Within rev-vdW-DF2, an ordered monolayer of the thiol C10H5F17S (R-SH → RS* + ½ H2, R = 1H,1H,2H,2H-perfluorodecyl) on pristine (111) facet of Rh (3.22 molecules per nm², 2 per cell) is found to have a no. of gauche bonds in tails of 0 per cell, a mean number of adsorbate–substrate bonds of 3 per molecule and a mean molecule–substrate sulfur–rhodium bond distance of 2.49 Å.
An ordered monolayer of the phosphonic acid C6H6F9O3P (R-PO(OH)2 → RPO3H* + H*, R = 1H,1H,2H,2H-perfluorohexyl, H* on a surface anion) on bare ZnO(101̄0) in the wurtzite structure (2.98 molecules per nm², 1 per cell) was studied in rev-vdW-DF2, where its no. of gauche bonds in tails equals 0 per cell, its mean number of adsorbate–substrate bonds equals 2 per molecule and its mean molecule–substrate oxygen–zinc bond distance equals 1.96 Å.